1. palladous chloride (Pnnm, orthorhombic): DFT (r2SCAN) mass per unit volume 3.77 g/cm³, energy relative to competing phases 38 meV/atom, atomization energy per atom 2.86 eV/atom [experiment: density = 4 g/cm³ (orthorhombic, 291 K); PdCl2 (phase not stated): cohesive energy = 2.83 eV per atom (heats of formation)]
2. LiLaSn (F-43m, cubic): DFT (r2SCAN) mass per unit volume 4.49 g/cm³, atomization energy per atom 3.53 eV/atom
3. Li₃Sn (R-3m, rhombohedral): DFT (r2SCAN) mass per unit volume 3.23 g/cm³, energy relative to competing phases 56 meV/atom, atomization energy per atom 2.37 eV/atom, electronic density of states at the Fermi level N(E_F) 0.27 per eV per atom
4. RbSnF₃ (R3m, rhombohedral): DFT (r2SCAN) mass per unit volume 4.04 g/cm³, atomization energy per atom 3.95 eV/atom
5. BiB₃S₆ (P2₁/c, monoclinic): r2SCAN+rVV10 mass per unit volume 3.31 g/cm³, energy relative to competing phases 21 meV/atom, atomization energy per atom 4.44 eV/atom
6. Li2TiP2 (P-3m1): DFT (r2SCAN) mass per unit volume 2.66 g/cm³, atomization energy per atom 3.82 eV/atom, electronic density of states at the Fermi level N(E_F) 0.148 per eV per atom
7. IrAsS (Pca2₁, orthorhombic): r2SCAN+rVV10 mass per unit volume 10.21 g/cm³, energy relative to competing phases -175 meV/atom, atomization energy per atom 5.30 eV/atom [experiment: IrAsS (pyrite-type derivative): density = 10.23 g/cm³ (298 K, X-ray density)]
8. Hg₂GaTe₃I (P1, triclinic): r2SCAN+rVV10 mass per unit volume 6.81 g/cm³, atomization energy per atom 2.22 eV/atom
9. Nb₂MoGe (P4₂/mmc, tetragonal): DFT (r2SCAN) mass per unit volume 9.04 g/cm³, energy relative to competing phases 69 meV/atom, atomization energy per atom 5.92 eV/atom, electronic density of states at the Fermi level N(E_F) 0.47 per eV per atom
10. LuSbO₄ (I4₁/a, tetragonal): DFT (r2SCAN) mass per unit volume 8.26 g/cm³, energy relative to competing phases 60 meV/atom, atomization energy per atom 5.58 eV/atom
11. Pb₂TiO₄ (Imm2, orthorhombic): r2SCAN+rVV10 mass per unit volume 8.09 g/cm³, energy relative to competing phases 45 meV/atom, atomization energy per atom 5.39 eV/atom
12. LiGe2N3 (Cmc21): DFT (r2SCAN) mass per unit volume 4.86 g/cm³, energy relative to competing phases -133 meV/atom, atomization energy per atom 4.40 eV/atom
13. MnPdGe (P-62m, hexagonal): DFT (r2SCAN) mass per unit volume 8.42 g/cm³, energy relative to competing phases -28 meV/atom, atomization energy per atom 4.14 eV/atom, electronic density of states at the Fermi level N(E_F) 0.41 per eV per atom
14. NbV₂ (Fd-3m, cubic): DFT (PBE) mass per unit volume 7.07 g/cm³, energy relative to competing phases 13 meV/atom, atomization energy per atom 5.96 eV/atom, electronic density of states at the Fermi level N(E_F) 1.91 per eV per atom
15. TaTc₆Ga (P-6m2, hexagonal): DFT (r2SCAN) mass per unit volume 11.84 g/cm³, atomization energy per atom 6.01 eV/atom, electronic density of states at the Fermi level N(E_F) 1.072 per eV per atom
16. layered LiTiO₂: DFT (r2SCAN) mass per unit volume 3.95 g/cm³, atomization energy per atom 5.82 eV/atom, electronic density of states at the Fermi level N(E_F) 0.269 per eV per atom [experiment: LiTiO2 (Fm-3m): density = 3.8 g/cm³ (powder, cubic, disordered Li and Ti)]